First-principles data

At the r2SCAN+rVV10 level, a surface In atom (bonded to 4 O, and to Cl of the adsorbate; 1.1 Å below the adsorbate-free surface's top heavy atom) beside intact adsorbed AlCl3 on bare amorphous InGaZnO4 (coverage 0.86 per nm²) (remark: one small patch, and a learned potential made the glass) shows a min. In-O bond distance of 1.96 angstrom, an In-O bond length (max) of 2.38 angstrom and a d(In–Cl_ads) of 2.59 angstrom.